Calculated properties

## C5H9Al3FN2O12P3 (space group No. 2)
r2SCAN+rVV10 results
field gradient Vzz (F): -7.06 ×10²¹ V/m²
field gradient's asymmetry (F): 0.51

## La1 Sc2 Zr1 (space group No. 160)
r²SCAN results
unscreened plasma energy of free electrons: 3.14 eV
least unscreened plasma energy over polarisations: 2.09 eV
lowest plasmon: 12.62 eV
plasmonic quality −ε1/ε2 at 633 nm: 0.28
sunlight absorbed by an opaque piece: 35 %
daylight through a 10 nm film: 21 %

## Ni7Ga (space group P-6m2)
r²SCAN results
electrons per atom (filled shells, Ni 3d): 8.8
band centre from the Fermi level (filled shells, Ni 3d): -2.20 eV
electrons per atom (filled shells, Ga 4s): 1.3
band centre from the Fermi level (filled shells, Ga 4s): -7.89 eV
electrons per atom (filled shells, Ga 4p): 2.7
band centre from the Fermi level (filled shells, Ga 4p): -4.47 eV

## C2 Ga2 Ta1 V3 (space group No. 156)
r²SCAN results
net spin moment (with spin-orbit coupling): 0.40 μB per formula unit